Computed values

[PBE+D3(BJ)] ordered W0.75Mo0.25SeTe0.75S0.25 (space group Pm), +3.38% shear strain between [100] and [010] (remark: doubtful): electron band mass = 0.46 mₑ
[PBE+D3] NaInCl4 (space group C2/m): electron band mass = 0.53 mₑ
[DFT (PBEsol)] YLuAl2O6 (space group P-3m1), +2% biaxial strain in the (10-10) plane, other dimensions held: electron band mass = 0.37 mₑ
[r²SCAN+rVV10] LaLuAl2O6 (space group P4/mmm), at 10 GPa: electron band mass = 0.49 mₑ
[DFT (PBEsol)] ordered GeSe0.375Te0.625 (space group Cm), +3% biaxial strain in the (001) plane, other dimensions held (remark: doubtful: the gap is so narrow that the bands may be inverted): electron band mass = 0.26 mₑ
[DFT (PBE)] Ba2SnTiO6 (space group Amm2): electron band mass = 0.43 mₑ
[PBE+D3(BJ)] ordered Ge1.5Si1.5N4 (space group R3), +1% biaxial strain in the (0001) plane: electron band mass = 0.32 mₑ
[DFT (PBE)] Na3CaBiSe4 (space group P-43m): electron band mass = 0.61 mₑ
[mBJ] HfGeSi2O8 (space group Pmmm): electron band mass = 0.63 mₑ
[DFT (LDA)] lanthanum zinc titanate (space group R-3) (remark: doubtful): electron band mass = 1.78 mₑ
[SCAN] Ga2AlPAs2 (space group P3m1): electron band mass = 0.08 mₑ
[DFT (PBE)] BiAl3O6 (space group Pm) (remark: doubtful: the gap is so narrow that the bands may be inverted): electron band mass = 0.85 mₑ
[DFT (PBEsol)] trigermanium tetranitride (space group I-43d), +0.75% biaxial strain in the (111) plane: electron band mass = 0.21 mₑ
[WC] In2AlN3 (space group P-3m1), at 8 GPa: electron band mass = 0.16 mₑ
[DFT (PBEsol)] Mg3ZnO4 (space group Imm2), +1% uniaxial strain along [100]: electron band mass = 0.30 mₑ
[DFT (PBEsol)] CdZnSnO4 (space group Pmma): electron band mass = 0.14 mₑ
[DFT (r2SCAN)] ordered Mg0.25Zn0.75O (space group P3m1), -1.6% biaxial strain in the (0001) plane: electron band mass = 0.25 mₑ
[DFT (PBE)] ordered Sn0.25Ge0.5Si0.25O2 (space group Cmm2): electron band mass = 0.25 mₑ
[r²SCAN+D3(BJ)] K2CuAs (space group Cmcm), at 1.5 GPa: electron band mass = 0.40 mₑ
[optB88-vdW] ZrO2 (space group P42/nmc), at 7.5 GPa: electron band mass = 0.80 mₑ
[DFT (r2SCAN)] Ge2ZnO3 (space group C2/m) (remark: doubtful): electron band mass = 0.66 mₑ
[DFT (PBEsol)] Mg3PH3 (space group Pm-3m): electron band mass = 0.28 mₑ
[GLLB-SC] ordered MoSe0.5S1.5 (space group P3m1), +1.6% biaxial strain in the (0001) plane: electron band mass = 0.57 mₑ
[WC] ordered Cs0.5Li0.5Cl0.5Br0.5 (space group R3m): electron band mass = 0.40 mₑ